Crystal  System  Method  Remark  Result
amorphous InGaZnO4 with 6.9 OH per nm²  surface Zn atom (bonded to 4 O; 2.6 Å below the adsorbate-free surface's top heavy atom) beside intact adsorbed ZrCl4, coverage 0.86 per nm²  HSE06 ΔSCF on r2SCAN+rVV10 geometries  its lab check passed, but had no case like this; one small patch, and a learned potential made the glass; the surface is metastable, as it has a lower form; its calibration, in a metal, may not carry over; a bond of the surface opens  Zn 2p3/2 core-level binding energy (CLBE, from the surface's pre-adsorption vacuum level, aligned to one measured peak) 1025.82 eV
clean wz-ZnO(10$\bar{1}$0) surface  surface Zn atom (bonded to 4 O; 0.8 Å below the surface's top heavy atom; one of 8 alike)  PBEsol ΔSCF on r2SCAN+rVV10 geometries  its calibration, in a metal, may not carry over  Zn 2p3/2 CEBE (vs. vacuum, calibrated to one measured line) 1025.74 eV
bare zinc-blende ZnS(110)  surface Zn atom (bonded to 3 S; 0.5 Å below the surface's top heavy atom; one of 6 alike)  r2SCAN ΔSCF on r2SCAN+rVV10 geometries  its lab check passed, but had no case like this; its calibration, in a metal, may not carry over  Zn 2p3/2 CEBE (vs. vacuum, calibrated to one measured line) 1027.67 eV